Simulation summary

| Compound | Space group | System | Functional | Remark | Result |
|---|---|---|---|---|---|
| Cu₄CaSrO₄ | I4̄m2, #119 | - | DFT (PBEsol) | - | hole effective mass (harmonic mean over directions) 0.617 m0; E_mix (ref. SrCu₂O₂ and CaCu₂O₂, both I41/amd) 5.977 meV per atom |
| Mg3ZnC4N8 | R-3m | - | hybrid DFT (HSE06) | - | hole effective mass (harmonic mean over directions) 0.902 m0; E_mix (ref. MgCN₂ and ZnCN₂, both R3̄m) 0.161 meV per atom |
| bulk Janus 2H-MoSSe | - | two-dimensional (2D) nanosheet, thickness 1 layer | rev-vdW-DF2 | - | hole effective mass (harmonic mean over directions) 0.677 m0 |
| SrCaSi | F-43m | - | DFT (r2SCAN) | - | hole effective mass (harmonic mean over directions) 0.639 m0 |
| Zn₂CaRb₂S₄ | C2/m, #12 | - | DFT (PBEsol) | doubtful | hole effective mass (harmonic mean over directions) 0.940 m0 |
| CdScCsCl₆ | P312, #149 | - | DFT (r2SCAN) | doubtful | hole effective mass (harmonic mean over directions) 6.643 m0 |
| Hf₂CN₄ | P3̄m1, #164 | - | WC | - | hole effective mass (harmonic mean over directions) 1.226 m0 |
| Fr₅HF₄ | I4/m, #87 | - | DFT (PBEsol) | - | hole effective mass (harmonic mean over directions) 1.270 m0; polycrystalline shear modulus in the Voigt-Reuss-Hill approximation 9.53 GPa; modulus of elasticity (Hill average) 24.77 GPa; C11 38.27 GPa; C12 13.57 GPa |